Calculated properties

crystal & space group & functional & result & measured \\
\hline
CaAs₃ & P1̄ & r2SCAN meta-GGA & mass per unit volume 4.70 g cm⁻³; energy above the convex hull of competing phases -27 meV atom⁻¹; E_coh 3.34 eV/atom; D(EF) 0.02 per eV per atom & density = 4.78 g/cm³ (CaP3 type, X-ray density, X-ray diffraction) \\
trigonal GST225 & - & r²SCAN+D4 & mass per unit volume 6.30 g cm⁻³ & density = 6.35 g/cm³ (trigonal, single crystal, X-ray density) \\
Sr₂Ir₃O₈ & C2/m & r2SCAN meta-GGA & mass per unit volume 8.02 g cm⁻³; energy above the convex hull of competing phases 28 meV atom⁻¹; E_coh 5.28 eV/atom & - \\
K2VO3 & Cmcm & r²SCAN+U & mass per unit volume 3.18 g cm⁻³; energy above the convex hull of competing phases 3 meV atom⁻¹ & - \\
Th₂SbN₂ & I4/mmm & r2SCAN meta-GGA & mass per unit volume 8.94 g cm⁻³; energy above the convex hull of competing phases -28 meV atom⁻¹; E_coh 6.55 eV/atom; D(EF) 0.18 per eV per atom & density = 9.17 g/cm³ (U2N2Sb type, X-ray density) \\
Ti₆N₅ & C2/m & r2SCAN meta-GGA & mass per unit volume 5.23 g cm⁻³; energy above the convex hull of competing phases -31 meV atom⁻¹; E_coh 6.59 eV/atom; D(EF) 0.45 per eV per atom & - \\
NiRhAs & P4/nmm & r2SCAN meta-GGA & mass per unit volume 10.01 g cm⁻³; energy above the convex hull of competing phases -40 meV atom⁻¹; E_coh 4.75 eV/atom; D(EF) 0.14 per eV per atom & density = 10.09 g/cm³ (zaccariniite) \\
V₂Si₂O₇ & P1̄ & r²SCAN+U & mass per unit volume 3.77 g cm⁻³; energy above the convex hull of competing phases 44 meV atom⁻¹ & - \\
wurtzite cadmium monosulfide & - & r²SCAN+rVV10 & mass per unit volume 4.79 g cm⁻³; energy above the convex hull of competing phases -395 meV atom⁻¹; E_coh 2.99 eV/atom & density = 4.82 g/cm³ (300 K), cohesive energy = 2.84 eV per atom (heats of formation) \\
SiTe (silicon monotelluride) & Cmcm & r²SCAN+rVV10 & mass per unit volume 4.17 g cm⁻³; energy above the convex hull of competing phases 118 meV atom⁻¹; E_coh 3.62 eV/atom; D(EF) 0.11 per eV per atom & - \\
cubic GeTe & Fm-3m & r2SCAN meta-GGA & mass per unit volume 6.23 g cm⁻³; energy above the convex hull of competing phases 70 meV atom⁻¹; E_coh 3.07 eV/atom & density = 5.97 g/cm³ (NaCl type, solid at the melting point); GeTe (R3m): cohesive energy = 589 kJ/mol (heats of formation) \\
InSb₂Se₃ & P1̄ & r²SCAN+rVV10 & mass per unit volume 5.65 g cm⁻³; energy above the convex hull of competing phases 78 meV atom⁻¹; E_coh 3.06 eV/atom & - \\
SrZrP₂ & R3̄m & r2SCAN meta-GGA & mass per unit volume 4.32 g cm⁻³; energy above the convex hull of competing phases -28 meV atom⁻¹; E_coh 5.00 eV/atom; D(EF) 0.10 per eV per atom & - \\
Ca2SCl2 & P-3m1 & r2SCAN meta-GGA & mass per unit volume 2.30 g cm⁻³; energy above the convex hull of competing phases 13 meV atom⁻¹; E_coh 4.56 eV/atom & - \\
Th₂IrAu & R3̄m & r2SCAN meta-GGA & mass per unit volume 13.22 g cm⁻³; energy above the convex hull of competing phases 33 meV atom⁻¹; E_coh 6.51 eV/atom; D(EF) 0.69 per eV per atom & - \\
Cr₃B₄ & Immm & DFT (PBEsol) & mass per unit volume 6.08 g cm⁻³; energy above the convex hull of competing phases 20 meV atom⁻¹; D(EF) 0.66 per eV per atom & density = 5.76 g/cm³ (theoretical density) \\
Th₂AlC₂ & I4/mmm & r2SCAN meta-GGA & mass per unit volume 9.17 g cm⁻³; energy above the convex hull of competing phases -17 meV atom⁻¹; E_coh 6.61 eV/atom; D(EF) 0.35 per eV per atom & - \\
Ni₂BiS & Pmma & r2SCAN meta-GGA & mass per unit volume 8.13 g cm⁻³; energy above the convex hull of competing phases 45 meV atom⁻¹; E_coh 3.85 eV/atom; D(EF) 0.52 per eV per atom & - \\
infinite-layer SrFeO₂ & P4/mmm & r2SCAN meta-GGA & mass per unit volume 5.30 g cm⁻³; energy above the convex hull of competing phases 69 meV atom⁻¹; E_coh 5.27 eV/atom & - \\
Sc₂Co₅AlB₂ & P4/mbm & r2SCAN meta-GGA & mass per unit volume 6.50 g cm⁻³; energy above the convex hull of competing phases -36 meV atom⁻¹; E_coh 5.27 eV/atom; D(EF) 0.24 per eV per atom & - \\
GaGeTe & R-3m & r²SCAN+rVV10 & mass per unit volume 5.38 g cm⁻³; energy above the convex hull of competing phases -3 meV atom⁻¹; E_coh 3.47 eV/atom & density = 5.3 g/cm³ (rhombohedral, directly measured, below X-ray density) \\
MgPt₂Ge & Cmcm & r²SCAN+rVV10 & mass per unit volume 12.71 g cm⁻³; energy above the convex hull of competing phases 55 meV atom⁻¹; E_coh 5.17 eV/atom; D(EF) 0.23 per eV per atom & - \\
double perovskite LiLa₂MoO₆ & - & r²SCAN+U & mass per unit volume 6.27 g cm⁻³; energy above the convex hull of competing phases -1 meV atom⁻¹ & - \\
LiV₄O₁₀ & P1 & r²SCAN+U & mass per unit volume 2.93 g cm⁻³; energy above the convex hull of competing phases 50 meV atom⁻¹ & - \\